Simulation summary

With r²SCAN+SOC, we obtain for hole carriers in Li$_{2}$KBO$_{3}$ in #62 (remark: The holes are so heavy that they may hop rather than move in bands, which the calculation assumes) a Seebeck coefficient S at T = 600 K and doping concentration 1e+18 cm⁻³ of 821 uV/K, a Seebeck coefficient S at T = 600 K and doping concentration 1e+19 cm⁻³ of 622 uV/K, a Seebeck coefficient S at T = 600 K and doping concentration 1e+20 cm⁻³ of 424 uV/K and a Seebeck coefficient S at T = 600 K and doping concentration 1e+21 cm⁻³ of 222 uV/K.
Calculations on hole carriers in AlBaSiH in #156 with r²SCAN+SOC (remark: The undoped crystal's own electrons and holes change the coefficient by 10 μV/K or more up to 10¹⁹ per cm³ at 900 K, and the second set's often at heavier doping and lower temperature too. Those values hang on the gap, and on giving electrons and holes the same relaxation time. r2SCAN usually makes a gap too narrow. HSE06 gives these bands a gap of 1.18 eV) yield a Seebeck coefficient S at T = 600 K and doping concentration 1e+18 cm⁻³ of 636 uV/K, a Seebeck coefficient S at T = 600 K and doping concentration 1e+19 cm⁻³ of 440 uV/K, a Seebeck coefficient S at T = 600 K and doping concentration 1e+20 cm⁻³ of 255 uV/K and a Seebeck coefficient S at T = 600 K and doping concentration 1e+21 cm⁻³ of 132 uV/K.
Calculations on hole carriers in layered double perovskite CdCs$_{4}$Sb$_{2}$Cl$_{12}$ with r²SCAN+SOC yield a Seebeck coefficient S at T = 600 K and doping concentration 1e+18 cm⁻³ of 698 uV/K, a Seebeck coefficient S at T = 600 K and doping concentration 1e+19 cm⁻³ of 500 uV/K, a Seebeck coefficient S at T = 600 K and doping concentration 1e+20 cm⁻³ of 301 uV/K and a Seebeck coefficient S at T = 600 K and doping concentration 1e+21 cm⁻³ of 99 uV/K.
Calculations on hole carriers in Bi$_{4}$CaS$_{7}$ in #8 with HSE06+SOC yield a Seebeck coefficient S at T = 600 K and doping concentration 1e+18 cm⁻³ of 610 uV/K, a Seebeck coefficient S at T = 600 K and doping concentration 1e+19 cm⁻³ of 416 uV/K, a Seebeck coefficient S at T = 600 K and doping concentration 1e+20 cm⁻³ of 244 uV/K and a Seebeck coefficient S at T = 600 K and doping concentration 1e+21 cm⁻³ of 98 uV/K.
With HSE06+SOC, we obtain for hole carriers in WAl$_{2}$O$_{6}$ in #136 a Seebeck coefficient S at T = 600 K and doping concentration 1e+18 cm⁻³ of 646 uV/K, a Seebeck coefficient S at T = 600 K and doping concentration 1e+19 cm⁻³ of 448 uV/K, a Seebeck coefficient S at T = 600 K and doping concentration 1e+20 cm⁻³ of 254 uV/K and a Seebeck coefficient S at T = 600 K and doping concentration 1e+21 cm⁻³ of 90 uV/K.
Calculations on holes in Sr3Ca3SnS8 in R-3m with r²SCAN+SOC yield a Seebeck coefficient S at T = 600 K and doping concentration 1e+18 cm⁻³ of 686 uV/K, a Seebeck coefficient S at T = 600 K and doping concentration 1e+19 cm⁻³ of 488 uV/K, a Seebeck coefficient S at T = 600 K and doping concentration 1e+20 cm⁻³ of 297 uV/K and a Seebeck coefficient S at T = 600 K and doping concentration 1e+21 cm⁻³ of 138 uV/K.
Calculations on hole carriers in double perovskite InSr$_{2}$SbO$_{6}$ with HSE06+SOC yield a Seebeck coefficient S at T = 600 K and doping concentration 1e+18 cm⁻³ of 772 uV/K, a Seebeck coefficient S at T = 600 K and doping concentration 1e+19 cm⁻³ of 574 uV/K, a Seebeck coefficient S at T = 600 K and doping concentration 1e+20 cm⁻³ of 377 uV/K and a Seebeck coefficient S at T = 600 K and doping concentration 1e+21 cm⁻³ of 187 uV/K.
With r²SCAN+SOC, we obtain for holes in Ta3Sb(PO4)6 in R3 (remark: The holes are so heavy that they may hop rather than move in bands, which the calculation assumes) a Seebeck coefficient S at T = 600 K and doping concentration 1e+18 cm⁻³ of 722 uV/K, a Seebeck coefficient S at T = 600 K and doping concentration 1e+19 cm⁻³ of 523 uV/K, a Seebeck coefficient S at T = 600 K and doping concentration 1e+20 cm⁻³ of 323 uV/K and a Seebeck coefficient S at T = 600 K and doping concentration 1e+21 cm⁻³ of 104 uV/K.